Simulation summary

At the HSE06 level, the (010) facet of monoclinic Sr4O3F2 (space group C2/m) (slab thickness = 5.4 Å) shows an electron affinity of 1.43 eV. At the optB88-vdW level, the (010) surface of LuO2 (space group C2/m) (3.6 Å film) shows an electron affinity of 2.56 eV. At the HISS level, the (10-11) facet of trigonal CaMg2P2O8 (space group P-3) (slab thickness = 3.8 Å) shows an electron affinity of 1.95 eV. At the SCAN+rVV10 level, a freestanding sheet of monoclinic ordered In0.25Ga0.75Te0.25Se0.75 (space group Cm) (1-layer) (remark: doubtful) shows an electron affinity of 4.17 eV. According to HSEsol, a sheet of InGaSe3 (space group Cmc21) (2 layers) has an electron affinity of 4.79 eV. According to SCAN+rVV10, the (100) facet of tetragonal ScSbTe (space group I4/mmm) (slab thickness = 4.1 Å) has an electron affinity of 4.32 eV. At the SCAN+rVV10 level, the (110) facet of tetragonal Tl4InBr5 (space group I4/m) (slab thickness = 7.3 Å) shows an electron affinity of 2.70 eV. According to HISS, the (100) facet of tetragonal CsTl2NbTe4 (space group I-42m) (slab thickness = 16.4 Å) has an electron affinity of 3.73 eV.